Simulation summary

the FeCo₃Ga₂ (10-11) surface [P-3m1, #164] (terminated by 0.5 Co (out of 3 Co) over half a plane of Ga, 2.5 Co (out of 3 Co) and Fe₂Ga) was studied in DFT (r2SCAN), where its work function φ equals 4.44 eV.
The (210) surface of NbIrGe [Pnma] (ending in Ge over Nb) was studied in DFT (r2SCAN), where its work function φ equals 4.64 eV.
Within DFT (r2SCAN), the VMo₂S₄ (001) surface [C2/m, #12] (terminated by Mo over S) is found to have a work function φ of 3.97 eV.
The (10-10) surface of D024 TiPd3 [P63/mmc] (ending in 2 Pd over Ti2Pd2) was studied in DFT (r2SCAN), where its work function φ equals 4.82 eV.
Within DFT (r2SCAN), the Ba₂Ir₃O₉ (111) surface [I23, #197] (terminated by 3 O over Ir₃O₆) is found to have a work function φ of 4.85 eV.
the Co₂AlSi (111) surface [Fm-3m, #225] (terminated by Al over Co) was studied in DFT (r2SCAN), where its work function φ equals 4.38 eV.
Within DFT (r2SCAN), the CaCuRhO₄ (101) surface [Imma, #74] (terminated by half a plane of Cu over Ca) is found to have a work function φ of 2.99 eV.
Within DFT (r2SCAN), the Y₄ScRh₅ (001) surface [P4/mmm, #123] (terminated by half a plane of Y over Rh and Sc) is found to have a work function φ of 2.37 eV.
Within DFT (r2SCAN), the Nb₃Ru₅B₂ (210) surface [P4/mbm, #127] (terminated by Nb over Nb and NbRu₃) is found to have a work function φ of 4.40 eV.
The (110) surface of U4Tc7Ge6 [Im-3m] (ending in 2 Tc over 2 Ge) was studied in DFT (r2SCAN), where its work function φ equals 4.29 eV.
Within DFT (r2SCAN), the (10-11) surface of Ti2ZnN [P63/mmc] (ending in half a plane of N over Zn) is found to have a work function φ of 3.83 eV.
The (100) surface of Y5ScMg4 [P4/mmm] (ending in Sc0.5Mg2.5 (out of ScMg4) over 5 Y) was studied in DFT (r2SCAN), where its work function φ equals 3.39 eV.
the CaRu₂GeP (101) surface [I4mm, #107] (terminated by Ge over Ru) was studied in DFT (r2SCAN), where its work function φ equals 4.65 eV.
Within DFT (r2SCAN), the LaCu₁₃ (100) surface [Fm-3c, #226] (terminated by 2 Cu over 2 Cu and 5 Cu) is found to have a work function φ of 4.31 eV.
the BaRhIrO₆ (10-10) surface [P312, #149] (terminated by Rh over 2 O) was studied in DFT (r2SCAN), where its work function φ equals 5.24 eV.
the MnFe₃B₄ (001) surface [Pm, #6] (terminated by Fe over B, B, Fe and Mn) was studied in DFT (r2SCAN), where its work function φ equals 3.82 eV.